Nb8Fe2PdSb4 (C2), Ti substituting for Nb, 1 in 16 by optB88-vdW (remark: doubtful: it includes the strain energy of another functional's geometry) -> substitution energy -0.5 eV
6R-TaSe2, Al-for-Ta substitution (Al_Ta) (site 1 of 2), 1/8 substitution by rVV10 -> substitution energy 0.5 eV
MgGeP2 (No. 122), Mn-for-Ge substitution (Mn_Ge), 1/8 substitution by TM (remark: doubtful: it includes the strain energy of another functional's geometry) -> substitution energy 1.3 eV
ScZrRh2 (Fm-3m), Nb substituting for Zr, 1 in 8 by PET-OMAD-S (machine-learned potential) -> substitution energy 1.3 eV
chalcopyrite AgInTe2, Be-for-In substitution (Be_In), 1/8 substitution by PET-OMAD-S (machine-learned potential) -> substitution energy 0.3 eV
delta′-NbN (P63/mmc), Cd substituting for Nb, 1 in 18 by PET-OMat-S (machine-learned potential) -> substitution energy 3.8 eV
LaCuO3 (No. 167), Mo-for-Cu substitution (Mo_Cu), 1/8 substitution by DFT (PBEsol) (remark: doubtful) -> substitution energy -5.8 eV
L12 TiPt3, Li-for-Pt substitution (Li_Pt), 1/24 substitution by hybrid DFT (HSE06) -> substitution energy 0.7 eV
In5GaPSb5 (No. 8), Cd-for-In substitution (Cd_In) (site 1 of 5), 1/15 substitution by DFT (r2SCAN) -> substitution energy 0.5 eV
cubic antiperovskite Fe3ZnC, Au-for-Zn substitution (Au_Zn), 1/8 substitution by AM05 (remark: doubtful: it includes the strain energy of another functional's geometry) -> substitution energy 0.7 eV
CsPdF6 (No. 166), Ir-for-Pd substitution (Ir_Pd), 1/8 substitution by DFT (PBEsol) -> substitution energy -3.5 eV
In2Al2AsSb3 (No. 8), Ge-for-As substitution (Ge_As) (next to 3 Al and 1 In), 1/6 substitution by DFT (r2SCAN) (remark: doubtful) -> substitution energy 1.0 eV